crystal	space group	theory	vibrational Helmholtz free energy at 50 K [meV per atom]	vibrational Helmholtz free energy at 100 K [meV per atom]	vibrational Helmholtz free energy at 200 K [meV per atom]	vibrational Helmholtz free energy at 298 K [meV per atom]	vibrational Helmholtz free energy at 600 K [meV per atom]	vibrational Helmholtz free energy at 1000 K [meV per atom]
Pb$_2$(C$_2$O$_4$)Cl$_2$	C2/m	DFT (r2SCAN)	79	75	58	33	-78	-277
CrPSeS$_3$	C2/m	r2SCAN+rVV10	48	46	32	10	-97	-298
La2GeO4(CO3)	P-1	DFT (r2SCAN)	80	78	68	51	-36	-205
CaPbMnCl$_6$	P$\bar{3}$1c	r2SCAN+U+rVV10	25	19	-5	-40	-192	-454
Eu(CH3ON)2(HCO2)3	C2	DFT (r2SCAN)	182	180	171	157	91	-38
SrAg$_2$GeS$_4$	I222	DFT (r2SCAN)	31	25	2	-32	-178	-430
K2AlF5	P4/mmm	DFT (r2SCAN)	51	48	34	11	-98	-300
KNaGeO$_3$	Pna2$_1$	DFT (r2SCAN)	58	56	43	22	-80	-271
NaBa$_3$TaO$_6$	R$\bar{3}$c	DFT (r2SCAN)	48	45	30	7	-104	-310
gadolinium pyrosilicate (Gd$_2$Si$_2$O$_7$)	P2$_1$/c	DFT (r2SCAN)	81	79	70	54	-27	-188
Y2MnPdO6	P21/c	r2SCAN+U	61	60	51	34	-54	-228
Ba(BrO$_3$)$_2$·H$_2$O	C2/c	DFT (r2SCAN)	102	99	85	64	-34	-216
CaBi$_2$O$_6$	P$\bar{3}$1m	DFT (r2SCAN)	60	58	47	29	-66	-247
C$_{10}$H$_8$MnO$_6$	C2/c	r2SCAN+rVV10	189	188	182	172	120	13
ordered BaGe$_{0.5}$Si$_{1.5}$O$_5$	P2$_1$	DFT (r2SCAN)	83	81	70	53	-32	-197
Na$_2$Tm$_2$B$_2$TeO$_{10}$	P2$_1$/c	DFT (r2SCAN)	82	81	72	57	-24	-184
zircon-type yttrium arsenate	-	DFT (r2SCAN)	73	72	64	48	-36	-200
sarcopside-type cobalt phosphate	-	r2SCAN+U	85	84	77	63	-13	-165
MnHfSe$_4$	P2/m	r2SCAN+rVV10	27	22	0.0	-33	-178	-429
HfZr$_2$Ni$_4$Bi$_2$Sb$_2$	I$\bar{4}$2m	DFT (r2SCAN)	29	25	6	-25	-161	-402
Ni3Sn	P63/mmc	DFT (r2SCAN)	32	29	13	-15	-142	-370
Y2MnSe4	Fd-3m	r2SCAN+rVV10	25	21	-2	-36	-183	-438
GdOs$_2$CP	Cmcm	DFT (r2SCAN)	49	46	30	5	-112	-323
MnScInS$_4$	Imma	DFT (r2SCAN)	36	33	17	-10	-134	-357
LaScGe$_2$O$_7$	C2	DFT (r2SCAN)	70	68	59	42	-44	-214
BaAg$_2$VS$_4$	I222	DFT (r2SCAN)	29	23	-2	-38	-189	-448
ordered Hf$_{0.5}$Ti$_{0.5}$N	I4$_1$/amd	DFT (r2SCAN)	64	63	54	38	-49	-220
Li$_6$CoCl$_8$ Suzuki phase	-	r2SCAN+U	35	32	17	-9	-132	-354
α-praseodymium metaborate	-	DFT (r2SCAN)	112	111	105	94	31	-99
calcium metavanadate (CaV$_2$O$_6$)	C2/m	DFT (r2SCAN)	74	73	63	46	-39	-206
monazite-type lanthanum arsenate	-	DFT (r2SCAN)	69	67	56	37	-54	-231
Ba$_6$TeS$_4$	Cmcm	r2SCAN+rVV10	21	14	-13	-52	-215	-491